When gaseous Ir(Me-amd)(CO) (name: carbonyl(N,N'-dimethylacetamidinato)iridium) is calculated with ωB97M-V//ωB97X-D3(BJ), the Ir 6s share of the extra electron's orbital in the rearranged anion is 46 %, the Ir 5d share of the extra electron's orbital in the rearranged anion is 45 % and the root-mean-square radius of the extra electron's orbital in the rearranged anion is 1.7 Å.